Calculated properties

With r²SCAN+rVV10, we obtain for a neutral S vacancy (next to 4 Cd and 2 Pb) in PbCd4S5 [C2/m] (30-atom cell) a computed widest gap near the Fermi level of 0.407 eV and a computed gap between filled and empty levels of 0.407 eV. With r²SCAN+D3(BJ), we obtain for a two-dimensional crystal of ordered In0.5Ga0.5Se [P-3m1] (2L) a computed band gap of 1.4 eV. With MACE-MPA-0 (machine-learned potential), we obtain for a substitutional Cl impurity at the Se site in ZrSSe [Imma] (1/8 substitution) a substitution energy of -1.2 eV. Calculations on a (0 1 0) slab of Si2GeN4 [P2_1/m] (slab thickness = 4.4 Å) with revPBE+D3(BJ) yield an ionization energy of 5.6 eV. With LDA, we obtain for a (10-10) slab of In6PN5 [P31m] (slab thickness = 5.5 Å) an ionization energy of 5.5 eV. Calculations on the (11-20) surface of NiCdZnSn [P3m1] (8.4 Å film) with PBE yield a work function of 4.2 eV. With PBE, we obtain for a substitutional C impurity at the P site (next to 1 B) in Al3B2P2As3 [R3m] (1/6 substitution) a substitution energy of 1.0 eV. With PBE, we obtain for the (110) surface of bcc Fe [Im-3m] (5.9 Å film) a net magnetic moment of 2.5 μB/atom. Calculations on a (1 1 0) slab of Al2Cu [Pmmm] (slab thickness = 6.5 Å) with AM05 yield a density of states within about 0.2 eV of the Fermi level of 0.412 states/eV per atom. Calculations on the (100) surface of MgHg2Te3 [I-4m2] (6.9 Å film) with PBE (remark: doubtful: it includes the strain energy of another functional's geometry) yield a surface energy of 0.2 J/m2. With PBEsol, we obtain for Cr2Mo2FeCoB4 [P2/m] a net magnetic moment of 0.2 μB/atom. Calculations on a two-dimensional crystal of HfSSe [Cm] (1 monolayer) with r²SCAN+D3(BJ) yield a mean distance to the nearest neighbour of 2.576 Å, a height between the outermost atoms of 3.214 Å, a lattice constant a of 3.691 Å and a lattice constant b of 19.14 Å. Calculations on Li2PdH4 [I4/mmm] with PBEsol yield a mean electron effective mass of 0.34 m_e. Calculations on K2BaSnO4 [P-1] with PBEsol yield a lattice constant a of 3.460 Å, a lattice constant b of 6.459 Å, a lattice constant c of 6.499 Å, a density of 4.784 g/cm³, a mean distance to the nearest neighbour of 2.313 Å and a mean distance from K to its 5 nearest neighbours of 2.703 Å. Calculations on a neutral Zn interstitial in ZnSiN2 [P3m1] (36-atom supercell, referenced to the pure elements) with PBE yield a formation energy of 5.4 eV. Calculations on a (0 0 1) slab of rock-salt NbC [Fm-3m] (slab thickness = 9.0 Å) with PBE yield a mean distance to the nearest neighbour of 2.142 Å, a distance between the film's outermost nuclei of 6.789 Å and a shortest distance between two atoms of 2.048 Å. With HSEsol, we obtain for InGaAl4N6 [P3m1] a computed widest gap near the Fermi level of 2.593 eV and a computed gap between filled and empty levels of 2.593 eV. Calculations on the (100) surface of WRuN [P4/nmm] (4.2 Å film) with r2SCAN yield a density of states within about 0.2 eV of the Fermi level of 0.665 states/eV per atom. Calculations on the (11-20) surface of GeSi5 [P3m1] (5.9 Å film, hydrogen-capped) with optB88-vdW yield a computed smallest direct gap of 1.600 eV. With PET-MAD-S 1.6 (machine-learned potential), we obtain for NaScAg2AsP [P321] a bulk modulus of 65 GPa. Calculations on ordered HfSi0.5Sn0.5 [P2_1/m] with PET-MAD-S 1.6 (machine-learned potential) (remark: without LO-TO splitting) yield a highest zone-center phonon frequency of 371 cm-1. With r2SCAN, we obtain for a neutral vacancy on the Na sublattice (site 3 of 4) in Na6AsPS8 [P-4] (32-atom supercell, referenced to the pure elements) a formation energy of 3.3 eV. Calculations on a (0 1 0) slab of ordered NiGe0.5Si0.5 [Pmc2_1] (slab thickness = 17.3 Å) with PBE yield a mean distance to the nearest neighbour of 2.310 Å, a distance between the film's outermost nuclei of 15.84 Å and a shortest distance between two atoms of 2.231 Å. With PW91, we obtain for the (0001) surface of Fe2PtNi9 [P-3m1] (18.6 Å film) (remark: doubtful: it includes the strain energy of another functional's geometry) a surface energy of 2.4 J/m2.